Calculated properties

At the r2SCAN+rVV10 level, Ho₂CrO₂S₄ [P1̄] (remark: 4f moments left out; the magnetic order is undecided) shows a largest atomic moment of 2.78 μB, a magnetisation of 0.19 T and a lead of parallel spins over the best other order of 0.0 meV per magnetic atom.
At the DFT-r2SCAN level, NaFe₄N₄ [P3̄m1] shows a largest atomic moment of 3.18 μB, a magnetisation of 0.00 T, a size of the spin polarisation at Fermi level of 0.00 % and a lead of parallel spins over the best other order of -510 meV per magnetic atom.
According to r2SCAN+U, Y2Cu2O5 [P21/m] has a largest atomic moment of 0.62 μB, a magnetisation of 0.00 T and a lead of parallel spins over the best other order of -35.2 meV per magnetic atom.
At the r2SCAN+U level, Li₂Mn₃SiO₆ [P31m] (remark: the magnetic order is undecided) shows a largest atomic moment of 3.94 μB, a magnetisation of 0.00 T and a lead of parallel spins over the best other order of -124 meV per magnetic atom.
According to DFT-r2SCAN, K2ReCl2F4 [Pnma] has a largest atomic moment of 1.41 μB, a magnetisation of 0.00 T and a lead of parallel spins over the best other order of -1 meV per magnetic atom.
According to r2SCAN+rVV10, HfRuTaO₇ [P2/c] has a largest atomic moment of 1.08 μB, a magnetisation of 0.00 T and a lead of parallel spins over the best other order of -171 meV per magnetic atom.
According to DFT-PBEsol, CoNi2B [Pnma] has a largest atomic moment of 0.98 μB, a magnetisation of 0.45 T, a size of the spin polarisation at Fermi level of 57 % and a lead of parallel spins over the best other order of 27 meV per magnetic atom.
According to r2SCAN+U, CuTcO3 [Cc] has a largest atomic moment of 1.49 μB and a magnetisation of 0.00 T.
At the DFT-HSE06 level, Fe3ScO6 [R32] shows a largest atomic moment of 3.96 μB, a magnetisation of 0.00 T and a lead of parallel spins over the best other order of -188 meV per magnetic atom.
At the DFT-r2SCAN level, CrNi₂Ga₂ [Cmmm] (remark: the magnetic order is undecided) shows a largest atomic moment of 2.85 μB, a magnetisation of 0.06 T and a size of the spin polarisation at Fermi level of 1 %.
According to r2SCAN+U, DyNiPtO4 [P-1] (remark: 4f moments left out) has a largest atomic moment of 1.67 μB, a magnetisation of 0.25 T, a size of the spin polarisation at Fermi level of 80 % and a lead of parallel spins over the best other order of 5 meV per magnetic atom.
At the DFT-r2SCAN level, Mn3FeB2 [Fmm2] shows a largest atomic moment of 2.79 μB, a magnetisation of 0.00 T, a size of the spin polarisation at Fermi level of 0.00 % and a lead of parallel spins over the best other order of -7 meV per magnetic atom.
At the DFT-r2SCAN level, SrNb [Pbcm] (remark: the magnetic order is undecided) shows a largest atomic moment of 0.07 μB and a magnetisation of 0.01 T.
According to DFT-r2SCAN, Li₃YCo₂Zr₂N₆ [Cm] has a largest atomic moment of 2.11 μB, a magnetisation of 0.00 T and a lead of parallel spins over the best other order of -65 meV per magnetic atom.
At the DFT-r2SCAN level, Cu2ScAlCr8S16 [P-4m2] shows a largest atomic moment of 2.78 μB, a magnetisation of 0.00 T and a lead of parallel spins over the best other order of -2 meV per magnetic atom.
According to DFT-r2SCAN, Sc₃Ge [Pbcm] (remark: the magnetic order is undecided) has a largest atomic moment of 0.22 μB, a magnetisation of 0.00 T, a size of the spin polarisation at Fermi level of 0.00 % and a lead of parallel spins over the best other order of -3.8 meV per magnetic atom.
At the r2SCAN+rVV10 level, Ga₂TaTe₅ [P2₁/m] shows a largest atomic moment of 0.23 μB, a magnetisation of 0.00 T, a size of the spin polarisation at Fermi level of 0.00 % and a lead of parallel spins over the best other order of -8 meV per magnetic atom.
According to DFT-r2SCAN, Ca₃MoO₅ [P1̄] has a largest atomic moment of 1.08 μB, a magnetisation of 0.00 T and a lead of parallel spins over the best other order of -3 meV per magnetic atom.
At the DFT-r2SCAN level, Fe₇Ir₂ [P3̄m1] shows a largest atomic moment of 3.06 μB, a magnetisation of 2.22 T, a size of the spin polarisation at Fermi level of 3 % and a lead of parallel spins over the best other order of 131 meV per magnetic atom.
According to r2SCAN+rVV10, CuMgCrTe₃ [P3̄1m] has a largest atomic moment of 3.24 μB, a magnetisation of 0.00 T and a lead of parallel spins over the best other order of -2 meV per magnetic atom.
According to DFT-r2SCAN, FeAlB [Pmma] has a largest atomic moment of 1.53 μB, a magnetisation of 0.26 T, a size of the spin polarisation at Fermi level of 21 % and a lead of parallel spins over the best other order of -17 meV per magnetic atom.
At the DFT-r2SCAN level, Mn₃FeGe₃ [Cmc2₁] shows a largest atomic moment of 3.43 μB, a magnetisation of 1.27 T, a size of the spin polarisation at Fermi level of 10 % and a lead of parallel spins over the best other order of 7 meV per magnetic atom.
According to DFT-r2SCAN, Sc₃ZrN [Cm] (remark: the magnetic order is undecided) has a largest atomic moment of 0.48 μB, a magnetisation of 0.12 T, a size of the spin polarisation at Fermi level of 16 % and a lead of parallel spins over the best other order of 0.0 meV per magnetic atom.
According to DFT-r2SCAN, NaMgIr₄ [F4̄3m] (remark: the magnetic order is undecided) has a largest atomic moment of 0.31 μB, a magnetisation of 0.14 T, a size of the spin polarisation at Fermi level of 27 % and a lead of parallel spins over the best other order of 1 meV per magnetic atom.